Calculated properties

compound, case, method, remark, result
amorphous TiO2 with 4.1 OH per nm², "reaction [C4H9S]* + MoCl5 → Cl* + [C4H9S]MoCl4 at a full inhibitor layer of butanethiol (bound by BuSH + OH* → C4H9S* + H2O; 2.7 per nm²), less one molecule per cell,, 1.46 nm² cell", rev-vdW-DF2//r2SCAN+rVV10, "not checked against measurements; from a constrained structure, not a true saddle; one patch of a glass that a learned potential made; the products lie above the transition state", apparent activation energy relative to the separated reactants -1.31 eV
amorphous SiO2 surface with an OH density of 4.1 nm⁻², "reaction O-H* + RuO4 → O-RuO3(OH)* at a full inhibitor layer of pivalic acid (bound by tBuCOOH + OH* → C5H9O2* + H2O; 2.8 per nm²), surface cell area 1.45 nm²", optB88-vdW//r2SCAN+rVV10, not checked against measurements; one patch of a glass that a learned potential made; the slab has a lower form, "apparent activation energy relative to the separated reactants 0.82 eV; barrier height measured from the adsorbed state 1.50 eV; transition-state destabilization by the inhibitor (positive if raised), inhibited minus uninhibited surface at their respective best sites 0.29 eV; reaction energy from the separated reactants to the adsorbed products 0.53 eV"
amorphous Si3N4 with 4.3 NH2 and 4.3 NH per nm², "reaction [C3H6Cl2Si]H* + RuO4 → [C3H6Cl2Si]ORuO2(OH)* at a full inhibitor layer of trichloro(propyl)silane (bound by Si(nPr)Cl3 + H* → SiC3H7Cl2* + HCl; 2.6 per nm²), 1.16 nm² cell", rev-vdW-DF2//r2SCAN+rVV10, not checked against measurements; its edge-sharing tetrahedra may be unusually reactive; one patch of a glass that a learned potential made; the slab has a lower form, apparent activation energy relative to the separated reactants 0.78 eV; barrier height measured from the adsorbed state 1.13 eV; reaction energy from the separated reactants to the adsorbed products -0.63 eV
bare (0001) face of ruthenium, "reaction Ru(EtCp)2 → C14H17Ru* + H* (by C-H scission; Ru(EtCp)2 = bis(ethylcyclopentadienyl)ruthenium) at a full inhibitor layer of thiophene (bound by thiophene → C4H4S*; 2.5 per nm²), less one molecule per cell,, surface cell area 1.57 nm²", r2SCAN+rVV10, not checked against measurements; an unconfirmed saddle, "apparent activation energy relative to the separated reactants -0.41 eV; barrier height measured from the adsorbed state 0.80 eV; transition-state destabilization by the inhibitor (positive if raised), inhibited minus uninhibited surface at their respective best sites 1.88 eV"
bare (110) face of tungsten, "reaction Hf(NMe2)4 → Hf(NMe2)3* + NMe2* (Hf(NMe2)4 = tetrakis(dimethylamido)hafnium) at a full inhibitor layer of benzotriazole (bound by benzotriazole → C6H5N3*; 2.0 per nm²), surface cell area 1.48 nm²", r2SCAN+rVV10, not checked against measurements, "apparent activation energy relative to the separated reactants 0.67 eV; barrier height measured from the adsorbed state 1.80 eV; transition-state destabilization by the inhibitor (positive if raised), inhibited minus uninhibited surface at their respective best sites 4.26 eV; reaction energy from the separated reactants to the adsorbed products -1.40 eV"
amorphous Al2O3 surface with an OH density of 7.2 nm⁻², "reaction [C4H9O3P]H* + HfCl4 → [C4H9O3P]HfCl3* + HCl at a full inhibitor layer of butylphosphonic acid (bound by BuPO3H2 + OH* → PC4H10O3* + H2O; 5.4 per nm²), less one molecule per cell,, surface cell area 1.11 nm²", rev-vdW-DF2//r2SCAN+rVV10, not checked against measurements; one patch of a glass that a learned potential made; the reference layer relaxed to a lower form; the slab has a lower form, apparent activation energy relative to the separated reactants -0.06 eV; barrier height measured from the adsorbed state 0.62 eV
"hydroxylated monoclinic ZrO2(-111), with 4.5 bridging OH per nm²", "reaction O-H* + HfCl4 → O-HfCl3* + HCl at a full inhibitor layer of bis(dimethylamino)dimethylsilane (bound by SiMe2(NMe2)2 + H* → SiC4H12N* + C2H7N; 2.3 per nm²), 1.33 nm² cell", ωB97M-V//r2SCAN+rVV10, "not checked against measurements; a higher saddle may lie on the way; from a constrained structure, not a true saddle; the reference layer relaxed to a lower form; the true top may be higher", "apparent activation energy relative to the separated reactants 2.22 eV; barrier height measured from the adsorbed state 2.63 eV; transition-state destabilization by the inhibitor (positive if raised), inhibited minus uninhibited surface at their respective best sites 4.63 eV"
amorphous HfO2 surface with an OH density of 6.7 nm⁻², "reaction O-H* + HfCp2Cl2 → O-Hf(C5H5)Cl2* + CpH (HfCp2Cl2 = dichlorobis(cyclopentadienyl)hafnium) at a full inhibitor layer of aniline (bound by aniline + OH* → C6H6N* + H2O; 4.2 per nm²), surface cell area 1.19 nm²", ωB97M-V//r2SCAN+rVV10, "not checked against measurements; from a constrained structure, not a true saddle; one patch of a glass that a learned potential made", "apparent activation energy relative to the separated reactants 4.72 eV; barrier height measured from the adsorbed state 5.58 eV; transition-state destabilization by the inhibitor (positive if raised), inhibited minus uninhibited surface at their respective best sites 5.38 eV"